First-principles data

formula	space group	method	result
PtMg₂LaSi	I4mm	DFT (r2SCAN)	real part of the dielectric function at 633 nm -6.9; imaginary permittivity ε″ at 633 nm 24
Pu₂TlCsCl₈	P2/m	r2SCAN+rVV10	electron DOS effective mass 21 m_0; effective density of states in the conduction band at 300 K 2.4e+21 cm⁻³; energy of the next same-spin conduction band above the lowest conduction band 0.16 eV; density of states effective mass of holes 29 m_0; VB effective density of states at 300 K 3.9e+21 cm⁻³; VB1–VB2 splitting in the spin channel of the VBM 0.08 eV
BaCa2MoO6	R-3	DFT (r2SCAN)	second-order elastic constant C11 190 GPa; second-order elastic constant C12 74.8 GPa; second-order elastic constant C13 38.3 GPa; second-order elastic constant C33 112 GPa; second-order elastic constant C44 28.8 GPa; second-order elastic constant C14 3.5 GPa
Sn₃Ga₃Nb₁₀	Fmm2	DFT (r2SCAN)	n(Nb 4d) per atom summed over filled states 4.3; band center ε_4d − EF of occupied Nb states -2.01 eV; n(Ga 4s) per atom summed over filled states 1.0; band center ε_4s − EF of occupied Ga states -7.10 eV; n(Ga 4p) per atom summed over filled states 2.3; band center ε_4p − EF of occupied Ga states -2.91 eV
SiPF	P3m1	r2SCAN+rVV10	me* in the ab plane 0.22 m_0
Zn₇PtLa₂	P4̄m2	DFT (r2SCAN)	EFG tensor eigenvalue Vzz for La -3.58 ×10²¹ V/m²; electric field gradient asymmetry η at the lanthanum nucleus 0.52; La NQCC (absolute value) 17.8 MHz; highest zero-field quadrupole resonance frequency of the La nuclei 3.71 MHz
NaAt·2H₂O	P1̄	r2SCAN+rVV10	in-plane electron mass 0.34 m_0; electron DOS effective mass 0.33 m_0; effective density of states in the conduction band at 300 K 4.8e+18 cm⁻³; energy difference between the first and second conduction bands 2.10 eV; hole effective mass 3.9 m_0; in-plane hole effective mass 5.3 m_0
CaLuCuSe2S	Cmcm	DFT (r2SCAN)	atomic volume 21.4 Å³/atom